DFT results

At the AM05 level, Cu4ZnCdSi2S4Se4 (P1) (remark: doubtful: it includes the strain energy of another functional's geometry) shows an E_mix (ref. Cu2ZnSiS2Se2 and Cu2CdSiS2Se2, both C2) of 4.404 meV atom⁻¹.